Calculated properties

an extra Ge atom in amorphous Ta4N5, relaxed from the largest voids, mean over sites by r2SCAN (remark: this method missed its lab check; a learned potential made the glass; other atoms move most in some hops; some hops end in hardly any well; single hops understate the barrier to diffusion) => lowest single-hop migration barrier 2.27 eV
an extra Pd atom in amorphous TaB2, relaxed from the largest voids, mean over sites by PBEsol on r2SCAN geometries (remark: the same calculation in r2SCAN missed its lab check; a learned potential made the glass; other atoms move most in some hops; the glass settled further at some sites; single hops understate the barrier to diffusion) => lowest single-hop migration barrier 2.03 eV, E_sol at the TS of the minimum-barrier hop (vs. bulk Pd) 2.45 eV